A phosphorus-on-tantalum substitution in ferroelectric LiTaO3 [R3c, no. 161] was studied in DD-RSH-CAM, where its trap level Et − Ev (+2/0) equals 2.72 eV, its trap depth Ec − Et (+2/0) equals 3.82 eV, its trap level Et − Ev (0/-2) equals 5.25 eV and its trap depth Ec − Et (0/-2) equals 1.30 eV.
Within r2SCAN, interstitial bromine (Br(i)) diffusion in Ni2Si [Pnma, no. 62] (kick-out geometry at rest (Br replaces Si, which is ejected), at the highest saddle point of 3D diffusion, nearest neighbours 7 Ni + 2 Si, Si and Ni host atoms relaxed off their sites) (remark: rough, from a coarse k-mesh) is found to have a defect relaxation volume of 29.7 Å3.
the reaction AlH3(N(CH3)3)* → AlH3* + N(CH3)3* on Al-terminated Al3Ti(110) precovered with 17.9 Ti per nm² (1.4 nm² cell) was studied in harmonic transition-state theory on r2SCAN+rVV10//rev-vdW-DF2 (remark: the same calculation in rev-vdW-DF2 missed its lab check on clean surfaces' barriers; the surface itself rearranges; the program warned about an electronic state; may be too fast, as any rise to the separated fragments isn't counted; further bonds break past the saddle), where its log10 of the reactive sticking coefficient at 300 °C equals 0.0.
One impact of a neutral 25 eV Ar atom on GaN(0001) with an Cl to top-Ga ratio of 3:4 (incident at 90° to the surface plane, undeflected path 1.42 Å from Cl and 0.16 Å from Ga, respectively 1.8 Å above and 0.1 Å below the highest host atom, depth positive below that atom, target temperature 0 K) was studied in r2SCAN molecular dynamics (remark: one trajectory, not a mean), where its projectile depth position (t = 1.2 fs) equals -5.22 Å, its projectile depth position (t = 7.1 fs) equals -4.57 Å, its projectile depth position (t = 13 fs) equals -3.92 Å, its projectile depth position (t = 19.2 fs) equals -3.28 Å, its projectile depth position (t = 26.1 fs) equals -2.65 Å and its projectile depth position (t = 34 fs) equals -2.05 Å.
An N atom (bonded to 4 Ti at 1.98 to 2.09 Å; 2.2 Å from the defect's centre; in the electrode's outer plane) at a Ti vacancy (in the electrode's outer plane) in a stack of TiN(001)–amorphous HfO2–TiN(001) junction was studied in r2SCAN ΔSCF (remark: atoms' shifts narrowly missed their lab check; one small model of the interface; the stack has a lower, rebuilt form), where its N 1s XPS peak position in binding energy (EF = 0, calibrated to one measured peak) equals 395.98 eV and its N 1s XPS chemical shift from the mean line of the electrode interior in the defect-free stack equals -1.14 eV.
An ordered monolayer of the thiol C6H5F9S (R-SH → RS* + ½ H2, R = 1H,1H,2H,2H-perfluorohexyl) on clean cobalt (0001) surface (2.72 molecules per square nanometre, with 1 in the computational cell) was studied in r2SCAN+rVV10 on rev-vdW-DF2 geometries (remark: not checked against measurements; uncertain by about 0.2 μB), where its change in slab spin moment due to the molecular overlayer (ferromagnetic state) equals 0.2 μB per molecule.
the aqueous cleavage of the Si-N bond of SiF3-NHSiH3 (a cluster model of silicon nitride) by water (no further explicit waters, etchant at 1 mol/L, associative path) was studied in r2SCAN-D4/SMD//B3LYP-D4 (remark: this method missed its lab check; ωB97M-V's Si-N barriers are far below those from measured etch rates), where its Gibbs free energy barrier at 25 °C (largest rise from the reactants or any preceding minimum) equals 93.0 kJ/mol and its log10 of the pseudo-first-order Eyring rate constant per bond in s⁻¹ at 25 °C in pure water equals -3.5.
The band of the O-H stretch of weakly hydrogen-bonded OH bonded to Si (the lower in wavenumber of 2 such; one mode per cell) at the reacting site before the step O-SiMe3* + ZrCl4 → O-ZrCl3* + SiMe3Cl (earlier: SiMe3(NMe2) binds at O-H and loses NMe2 as HNMe2) on α-cristobalite SiO2(101) with 4.9 single silanols per nm² (1.6 nm² cell) was studied in rev-vdW-DF2, where its average interatomic distance in the bonds that stretch equals 0.981 Å.
Within HSE06 on r2SCAN+rVV10 geometries, Sc-for-Zn substitution at the (21-30) 180° domain wall of wurtzite-structure ZnO (IDB* inversion domain boundary, kinks every 2½ unit cells, wall step by motion of these kinks, defect charge +1, 1 defect per 89 Å² of wall) (remark: not checked against measurements) is found to have a pristine-wall migration barrier for the same area of wall of 0.486 eV.
H interstitial in 5:1:6 (In:Ga:Zn) amorphous In-Ga-Zn oxide (S2 (162-atom structural model)) was studied in HISS + transition-state theory with r2SCAN prefactors (remark: a learned potential made the glass; the activation energy is too high, to judge by measurements), where its log₁₀ Dq (cm² s⁻¹), q = +1, at 100 °C equals -15.6, its log₁₀ Dq (cm² s⁻¹), q = +1, at 200 °C equals -12.2, its log₁₀ Dq (cm² s⁻¹), q = +1, at 300 °C equals -10.2 and its log₁₀ Dq (cm² s⁻¹), q = +1, at 400 °C equals -8.9.
Within r2SCAN+rVV10//rev-vdW-DF2, the reaction Al(dmap)(CH3)* → Al(dmap)* + CH3* on Al-terminated Ni2Al3(10-11) (dmap: 1-dimethylamino-2-propoxide) (remark: the same calculation in rev-vdW-DF2 missed its lab check) is found to have an activation energy (Ea) relative to the adsorbed reactant state of 0.67 eV.
Within r2SCAN, an O atom (bonded to 3 Ga; 2.46 Å from the defect) at an O vacancy holding two H (charge 0; as two H on metals; the missing O was bonded to 3 Ga; nearest metals Ga at 1.6 Å, Ga at 2.0 Å, Ga at 2.1 Å, Ga at 3.0 Å and Ga at 3.6 Å) in non-crystalline Ga2O3 (remark: such values missed their lab check; a learned potential made the glass) is found to have a ¹⁷O quadrupolar coupling constant C_Q of 5.56 MHz and an electric field gradient asymmetry parameter of 0.06.
SiH3(NMe2) adsorbed on β-Si3N4(0001) with 6.0 Si-H and 6.0 NH per nm² (molecularly adsorbed at 0.67 per nm²) was studied in RPBE-D3//r2SCAN+rVV10 (remark: not checked against measurements), where its Ead (negative values indicate attraction to the surface) equals -0.52 eV.
The reaction BH3(g) + H* → BH2* + H2(g) (exchange with a surface group; the two bonds swap partners) at a surface Sn atom next to Ge on H/Ge(001)-(2×1) (2.56 nm² surface cell) was studied in r2SCAN+rVV10 (remark: not checked against measurements; no saddle was found), where its energy barrier measured from the adsorbed state equals 1.03 eV.
Zr at the metal/ceramic-type coincidence boundary joining Rh(111) to the Si-terminated (111) face of 3C-SiC (A = 0.75 nm² per solute, coincidence lattice of 4:3 surface meshes, azimuthal rotation 30°, SiC strained by 0.7% and 0.7%) was studied in r2SCAN (remark: not checked against measurements; an idealized interface, with no sites tried inside the SiC; the conductor would break within itself first; includes a transfer of charge that parted faces wouldn't have), where its surface segregation energy, substitutional solute in bulk Rh to the SiC fracture surface, negative if bound equals 2.20 eV.
Interstitial Fe in α-Al2O3 [R-3c] (charge +1, 3 unpaired electrons, no free-carrier scattering, 1e20 defects/cm³, averaged over directions) was studied in PBEsol (partly with r2SCAN force constants) + T-matrix and Boltzmann transport (remark: the same calculation in r2SCAN missed its lab check on dopants that give free carriers; the defect's scattering is probably a little low; leaves out scattering by the defect's spin or reorientation; sensitive to a small gap between the defect's levels), where its 300 K lattice thermal conductivity with phonon MFPs boundary-limited to 20 nm equals 10.1 W m-1 K-1, its 300 K lattice thermal conductivity with phonon MFPs boundary-limited to 100 nm equals 15.2 W m-1 K-1 and its 300 K lattice thermal conductivity with phonon MFPs boundary-limited to 1000 nm equals 21.7 W m-1 K-1.